r2SCAN+rVV10 shifted to the HSE06 gap run on Ge2TeSe (space group Pmc2_1) finished: refractive index at 589 nm for light polarized along a = 4.41, real part of the refractive index for E ∥ b at 589 nm = 4.48, n (E ∥ c, λ = 589 nm) = 6.77
r2SCAN shifted to the HSE06 gap run on Zn2InO6P (space group C2/c) finished: index of refraction at 589 nm for light polarized 3° from the c-axis = 1.81, real part of the refractive index for E ∥ b at 589 nm = 1.82, index of refraction at 589 nm approximately perpendicular to the bc-plane = 1.85
r2SCAN+rVV10 shifted to the HSE06 gap run on C17H17BrO4 (space group P-1) finished: n(589 nm) at 47° from the a axis = 1.59, index of refraction at 589 nm for light polarized 42° from the c-axis = 1.73, refractive index n at 34° from [010] (λ = 589 nm) = 1.86
r2SCAN+rVV10 shifted to the HSE06 gap run on MgSb2H4F16 (space group P-1) finished: refractive index n at 18° from [010] (λ = 589 nm) = 1.41, n(589 nm) at 21° from the a axis = 1.42, index of refraction at 589 nm for light polarized 17° from the c-axis = 1.44
r2SCAN+U shifted to the HSE06 gap run on Mn4La2Ra2O11 (space group Cmmm) finished: refractive index at 589 nm for light polarized along a = 2.58, real part of the refractive index for E ∥ b at 589 nm = 2.44, n (E ∥ c, λ = 589 nm) = 2.62
r2SCAN+rVV10 shifted to the HSE06 gap run on Ba3SrCa2Te6 (space group C2/m) finished: real part of the refractive index for E ∥ b at 589 nm = 2.57, n(589 nm) at 49° from the a axis = 2.57, index of refraction at 589 nm for light polarized 36° from the c-axis = 2.60
r2SCAN shifted to the HSE06 gap run on KAgCO3 (space group Ibca) finished: refractive index at 589 nm for light polarized along a = 1.82, real part of the refractive index for E ∥ b at 589 nm = 1.85, n (E ∥ c, λ = 589 nm) = 1.89
r2SCAN+rVV10 shifted to the HSE06 gap run on AlBa3As3 (space group Pnma) finished: refractive index at 589 nm for light polarized along a = 3.48, real part of the refractive index for E ∥ b at 589 nm = 3.35, n (E ∥ c, λ = 589 nm) = 3.69
r2SCAN+U shifted to the HSE06 gap run on Ra2MnPuO6 (space group Fmmm) finished: refractive index at 589 nm for light polarized along a = 2.26, real part of the refractive index for E ∥ b at 589 nm = 2.18, n (E ∥ c, λ = 589 nm) = 2.32
r2SCAN+rVV10 shifted to the HSE06 gap run on BaInP (space group P3m1) finished: ordinary index n_o at 589 nm (E ⊥ c) = 4.19, n (E ∥ c, λ = 589 nm) = 3.62
r2SCAN shifted to the HSE06 gap run on NpCaSr2N4 (space group Fmm2) finished: refractive index at 589 nm for light polarized along a = 2.82, real part of the refractive index for E ∥ b at 589 nm = 2.63, n (E ∥ c, λ = 589 nm) = 2.82
r2SCAN shifted to the HSE06 gap + SOC run on PbAl2Cl8 (space group C2/c) finished: n(589 nm) nearly ⊥ ab = 1.81, n(589 nm) at 5° from the a axis = 1.82, real part of the refractive index for E ∥ b at 589 nm = 1.83
r2SCAN shifted to the HSE06 gap run on Hf2Sc2O7 (space group C2/m) finished: n(589 nm) nearly ⊥ ab = 1.90, real part of the refractive index for E ∥ b at 589 nm = 1.91, n(589 nm) at 5° from the a axis = 1.95
r2SCAN+rVV10 shifted to the HSE06 gap run on AuLaBaSe3 (space group Cmcm) finished: refractive index at 589 nm for light polarized along a = 3.00, real part of the refractive index for E ∥ b at 589 nm = 2.90, n (E ∥ c, λ = 589 nm) = 2.95
r2SCAN+rVV10 shifted to the HSE06 gap run on CdK2Rb2As2 (space group R-3m) finished: ordinary index n_o at 589 nm (E ⊥ c) = 2.49, n (E ∥ c, λ = 589 nm) = 3.58
r2SCAN shifted to the HSE06 gap run on TcK2RbO4 (space group I-42m) finished: ordinary index n_o at 589 nm (E ⊥ c) = 1.97, n (E ∥ c, λ = 589 nm) = 1.82
r2SCAN+rVV10 shifted to the HSE06 gap run on C13H10O3 (space group P-1) finished: refractive index n at 27° from [010] (λ = 589 nm) = 1.53, n(589 nm) at 26° from the a axis = 1.99, index of refraction at 589 nm for light polarized 43° from the c-axis = 2.25
r2SCAN shifted to the HSE06 gap run on Al2SrGe2O8 (space group C2/c) finished: n(589 nm) at 36° from the a axis = 1.61, real part of the refractive index for E ∥ b at 589 nm = 1.62, index of refraction at 589 nm for light polarized 26° from the c-axis = 1.63
r2SCAN+rVV10 shifted to the HSE06 gap run on C7H9NO3 (space group P2_12_12_1) finished: refractive index at 589 nm for light polarized along a = 1.72, real part of the refractive index for E ∥ b at 589 nm = 1.67, n (E ∥ c, λ = 589 nm) = 1.68
r2SCAN shifted to the HSE06 gap run on Ac2AsH2Cl (space group P-3m1) finished: ordinary index n_o at 589 nm (E ⊥ c) = 2.95, n (E ∥ c, λ = 589 nm) = 2.84
r2SCAN+U shifted to the HSE06 gap run on Y3CoO6 (space group Cmc21) finished: refractive index at 589 nm for light polarized along a = 1.98, real part of the refractive index for E ∥ b at 589 nm = 2.04, n (E ∥ c, λ = 589 nm) = 2.11
r2SCAN shifted to the HSE06 gap run on RuTl2RbF8 (space group P2/m) finished: index of refraction at 589 nm for light polarized 38° from the c-axis = 1.64, real part of the refractive index for E ∥ b at 589 nm = 1.63, n(589 nm) at 31° from the a axis = 1.83
r2SCAN shifted to the HSE06 gap run on TaY2LiO6 (space group R3) finished: ordinary index n_o at 589 nm (E ⊥ c) = 1.98, n (E ∥ c, λ = 589 nm) = 1.93
r2SCAN+rVV10 shifted to the HSE06 gap run on InRbOSe (space group Pmc2_1) finished: refractive index at 589 nm for light polarized along a = 2.23, real part of the refractive index for E ∥ b at 589 nm = 2.03, n (E ∥ c, λ = 589 nm) = 1.96